DFT results

| Formula | Theory | Remark | Result |
|---|---|---|---|
| a-Si₂₇.₅Y₁₄.₂O₂₂.₁N₃₆.₁ | r²SCAN | a learned potential made the glass | static relative permittivity εr 12.139 |
| a-Hf₁₁.₂Si₉Al₇.₉Y₇.₉O₆₄ | r²SCAN | a learned potential made the glass | static relative permittivity εr 12.534 |
| amorphous germanium-arsenic-antimony-tellurium (11 at.% Ge, 13 at.% As, 5 at.% Sb and 71 at.% Te) | r²SCAN with HSE06's shift | a learned potential made the glass | n at 1550 nm 4.632 |
| a-SiBaBOxNy (Si:Ba:B = 53:31:16, O:N = 62:38) | r²SCAN+rVV10 | a learned potential made the glass | electronic contribution to the dielectric constant 3.10; total static dielectric constant 9.81 |
| a-Ti0.52Si0.3La0.18O1.91 | r²SCAN+rVV10 | a learned potential made the glass; this method failed its lab check; its conductivities tend to be low | κAF at 600 K 1.05 W/(m K) |
| amorphous Al83Hf17 oxynitride with 28% N | r²SCAN+rVV10 | a learned potential made the glass; this method failed its lab check; its conductivities tend to be low | κAF at 600 K 1.44 W/(m K) |
| amorphous Si64Al36 oxynitride with 55% N | r²SCAN+rVV10 | a learned potential made the glass; this method failed its lab check; its conductivities tend to be low | diffuson thermal conductivity (Allen-Feldman) at 300 K 1.30 W/(m K); thermal diffusivity a (T = 300 K) 0.606 mm²/s |
| amorphous germanium-tellurium-selenium (35 at.% Ge, 27 at.% Te and 38 at.% Se) | r²SCAN+rVV10 | a learned potential made the glass | constant-volume specific heat (harmonic approximation, 100 K) 0.200 J/g·K; constant-volume specific heat (harmonic approximation, 150 K) 0.235 J/g·K; constant-volume specific heat (harmonic approximation, 200 K) 0.251 J/g·K; constant-volume specific heat (harmonic approximation, 250 K) 0.260 J/g·K; constant-volume specific heat (harmonic approximation, 300 K) 0.265 J/g·K; constant-volume specific heat (harmonic approximation, 400 K) 0.270 J/g·K |